First-principles data

r2SCAN+rVV10 gives a shorted capacitor of wurtzite Al0.67Sc0.33N (0001) between Ru(0001) electrodes (8 cation planes thick, ordered alloy with zigzag chains of the rarer cation, hcp Ru strained to fit the film, abrupt single-domain model) (remark: the same calculation in HSE06 missed its lab check) an n-type Schottky barrier with polarisation pointing away from the interface of 1.45 eV, an electron barrier height for polarization directed toward the interface of 1.74 eV, a hole Schottky barrier height with polarization pointing away from the interface of 1.89 eV and an E$_F$ − E$_V$ at the interface that the polarisation points towards of 1.60 eV.

TASK on r2SCAN+rVV10 geometries predicts that WZ AlN(0001) between (0001)-oriented zirconium plates with no voltage across them (8 cation planes thick, hcp Zr strained to fit the film, single domain) (remark: the same calculation in HSE06 missed its lab check; an electrode reconstructed; an interface reacted) has an n-type Schottky barrier with polarisation pointing away from the interface of 2.94 eV, an electron barrier height for polarization directed toward the interface of 3.52 eV, a hole Schottky barrier height with polarization pointing away from the interface of 3.09 eV and an E$_F$ − E$_V$ at the interface that the polarisation points towards of 2.50 eV.

RPBE on r2SCAN+rVV10 geometries predicts that FE Hf$_{0.5}$Zr$_{0.5}$O$_2$(001) (Pca2_1) between Si-terminated CoSi$_2$(001) plates with no voltage across them (abrupt-interface monodomain model, ordered alloy, film thickness of 8 cation sheets, CoSi$_2$ in the fluorite structure epitaxially strained to the film, P vs. cubic fluorite) (remark: the same calculation in HSE06 missed its lab check; the electrode is strained by up to 5.1%) has an n-type Schottky barrier with polarisation pointing away from the interface of 1.39 eV, an electron barrier height for polarization directed toward the interface of 1.31 eV, a hole Schottky barrier height with polarization pointing away from the interface of 2.73 eV and an E$_F$ − E$_V$ at the interface that the polarisation points towards of 2.82 eV.

PBEsol on r2SCAN+rVV10 geometries predicts that a short-circuited metal-insulator-metal stack (metal: Al(111), insulator: wurtzite Al$_{0.67}$Sc$_{0.33}$N(0001)) (8 cation planes thick, ordered alloy with zigzag chains of the rarer cation, fcc Al strained to fit the film, abrupt single-domain model, with 1/3 N added for each outermost cation at its top interface, polarized toward the top interface) (remark: the same calculation in HSE06 missed its lab check; an electrode reconstructed) has an n-type Schottky barrier with polarisation pointing away from the interface of 0.64 eV, an electron barrier height for polarization directed toward the interface of 0.63 eV, a hole Schottky barrier height with polarization pointing away from the interface of 2.18 eV and an E$_F$ − E$_V$ at the interface that the polarisation points towards of 2.19 eV.

RPBE on r2SCAN+rVV10 geometries predicts that a short-circuited SrVO$_3$/KNbO$_3$/SrVO$_3$ (001) capacitor with a tetragonal P4mm film and VO$_2$-terminated electrodes (17 cation planes with KO outermost, SrVO$_3$ (Pm-3m perovskite) strained to the film's in-plane cell, sharp-interface monodomain model) (remark: the same calculation in HSE06 missed its lab check; sensitive to the k-mesh; sensitive to spin; carriers spilled into the film in r2SCAN+rVV10, so barriers and fields reflect a pinned band edge, not the interface) has an n-type Schottky barrier with polarisation pointing away from the interface of -0.02 eV, an electron barrier height for polarization directed toward the interface of -0.21 eV, a hole Schottky barrier height with polarization pointing away from the interface of 1.66 eV and an E$_F$ − E$_V$ at the interface that the polarisation points towards of 1.85 eV.

r2SCAN+rVV10 predicts that a shorted MFM stack of RhAl(110)/o-HfO$_2$(001) (Pca21)/RhAl(110) (8 cation monolayers, single-domain state, abrupt contacts to CsCl-type RhAl strained onto the film, P defined relative to centrosymmetric cubic fluorite) (remark: the same calculation in HSE06 missed its lab check) has an n-type Schottky barrier with polarisation pointing away from the interface of 2.05 eV, an electron barrier height for polarization directed toward the interface of 2.43 eV, a hole Schottky barrier height with polarization pointing away from the interface of 2.95 eV and an E$_F$ − E$_V$ at the interface that the polarisation points towards of 2.57 eV.

HSE06 band edges on the r2SCAN+rVV10 line-up gives a shorted FeCAP made of (111)-oriented Pca21 Hf$_{0.5}$Zr$_{0.5}$O$_2$ and Ru(0001) electrodes (6 cation planes thick, ordered alloy, hcp Ru strained to fit the film, abrupt single-domain model, polarization counted from cubic fluorite, with 1 O added for each outermost cation at its top interface, polarized toward the top interface) (remark: this method missed its lab check) an n-type Schottky barrier with polarisation pointing away from the interface of 2.30 eV, an electron barrier height for polarization directed toward the interface of 3.07 eV, a hole Schottky barrier height with polarization pointing away from the interface of 3.46 eV and an E$_F$ − E$_V$ at the interface that the polarisation points towards of 2.69 eV.

PBEsol with a finer k-mesh on r2SCAN+rVV10 geometries predicts that a wurtzite-type GaN(0001) capacitor with N-terminated NbN(111) electrodes at zero bias (t$_{FE}$ = 8 cation layers, NbN (rock salt) strained to the FE, abrupt interfaces, single domain) (remark: the same calculation in HSE06 missed its lab check; in GaN, electron barriers came out too high and hole barriers too low) has an n-type Schottky barrier with polarisation pointing away from the interface of 1.23 eV, an electron barrier height for polarization directed toward the interface of 0.89 eV, a hole Schottky barrier height with polarization pointing away from the interface of 0.70 eV and an E$_F$ − E$_V$ at the interface that the polarisation points towards of 1.04 eV.

PBEsol with a finer k-mesh on r2SCAN+rVV10 geometries predicts that a shorted capacitor of polar (Pca21) HfO2 (001) between Si-ended MoSi2(001) electrodes (8 cation planes thick, tetragonal MoSi2 strained to fit the film, abrupt single-domain model, polarization counted from cubic fluorite) (remark: the same calculation in HSE06 missed its lab check) has an n-type Schottky barrier with polarisation pointing away from the interface of 1.65 eV, an electron barrier height for polarization directed toward the interface of 2.28 eV, a hole Schottky barrier height with polarization pointing away from the interface of 2.80 eV and an E$_F$ − E$_V$ at the interface that the polarisation points towards of 2.17 eV.

r2SCAN+rVV10 predicts that tetragonal (P4mm) BaTiO$_3$(001) sandwiched between short-circuited V(001) electrodes (16 cation planes thick, ending in TiO2 below and BaO above, bcc V strained to fit the film, abrupt single-domain model, polarized away from the top interface, reached by spontaneous reversal from the opposite polarity) (remark: the same calculation in HSE06 missed its lab check; the electrode is strained by up to 5.9%; carriers spilled into the film in r2SCAN+rVV10, so barriers and fields reflect a pinned band edge, not the interface) has an n-type Schottky barrier with polarisation pointing away from the interface of -0.43 eV, an electron barrier height for polarization directed toward the interface of -0.03 eV, a hole Schottky barrier height with polarization pointing away from the interface of 2.66 eV and an E$_F$ − E$_V$ at the interface that the polarisation points towards of 2.25 eV.

spin-polarized r2SCAN+rVV10 on geometries relaxed without spin gives a short-circuited RuAl/BaTiO$_3$/RuAl (001) heterostructure with Ru-terminated RuAl and with BaTiO$_3$ in the tetragonal P4mm phase (17-cation-layer film, TiO$_2$ termination, CsCl-structured RuAl strained to the film lattice, abrupt monodomain model) (remark: the same calculation in HSE06 missed its lab check; the electrode is strained by up to 5.9%; carriers spilled into the film in r2SCAN+rVV10, so barriers and fields reflect a pinned band edge, not the interface) an n-type Schottky barrier with polarisation pointing away from the interface of 0.55 eV, an electron barrier height for polarization directed toward the interface of -0.10 eV, a hole Schottky barrier height with polarization pointing away from the interface of 1.66 eV and an E$_F$ − E$_V$ at the interface that the polarisation points towards of 2.31 eV.

PBEsol with a finer k-mesh on r2SCAN+rVV10 geometries predicts that a shorted capacitor of wurtzite AlN (0001) between Ru(0001) electrodes (10 cation planes thick, hcp Ru strained to fit the film, abrupt single-domain model) (remark: the same calculation in HSE06 missed its lab check; sensitive to the k-mesh) has an n-type Schottky barrier with polarisation pointing away from the interface of 2.55 eV, an electron barrier height for polarization directed toward the interface of 2.69 eV, a hole Schottky barrier height with polarization pointing away from the interface of 1.67 eV and an E$_F$ − E$_V$ at the interface that the polarisation points towards of 1.54 eV.